{"formula": "diamond cubic silicon", "sg": "Fd-3m, #227", "case": "Te_Si–Bi_Si center, charge +1, atom: Te with 6 Si at 2.55 to 3.18 Å and 1 Bi at 3.23 Å, part of the defect", "xc": "HSE06 ΔSCF on r2SCAN geometries", "remark": "such values missed their lab check, which had only other elements; one k-point can split like atoms by about 0.3 eV", "core-level Te 3d binding-energy shift (relative to Te on Si's site at charge +2) [eV]": -1.32}
{"formula": "gaseous TiCpH3", "case": "name: (cyclopentadienyl)trihydridotitanium", "xc": "G0W0@ωB97X-D3(BJ)//ωB97X-D3(BJ)", "remark": "not checked against measurements", "binding energy of occupied level 7 (counted from the highest, with levels of like energy grouped) [eV]": 18.2, "binding energy of occupied level 8 (counted from the highest, with levels of like energy grouped) [eV]": 18.6, "binding energy of occupied level 9 (counted from the highest, with levels of like energy grouped) [eV]": 23.2, "binding energy of occupied level 10 (counted from the highest, with levels of like energy grouped) [eV]": 27.7}
{"formula": "dissociation of adsorbed MoOCl3 into adsorbed MoOCl2 and Cl on Al-precovered Mo(110) (14.3 Al atoms per nm²)", "case": "1.12 nm² surface supercell", "xc": "harmonic transition-state theory on optB88-vdW//rev-vdW-DF2", "remark": "the same calculation in rev-vdW-DF2 missed its lab check on clean surfaces' barriers; it may split as it lands; may be too fast, as any rise to the separated fragments isn't counted", "log10 of the forward rate constant in s⁻¹ (200 °C)": 12.3, "log10 of the forward rate constant in s⁻¹ (300 °C)": 12.5, "log10 of the forward rate constant in s⁻¹ (400 °C)": 12.5}
{"formula": "V2AlC", "sg": "P63/mmc", "case": "interstitial O, most stable site, O next to 3 Al and 2 V, O taken from O2 gas", "xc": "DFT-r2SCAN", "remark": "not checked against measurements", "solution energy (without zero-point energy) [eV]": -3.34, "solution energy (with zero-point energy) [eV]": -3.30}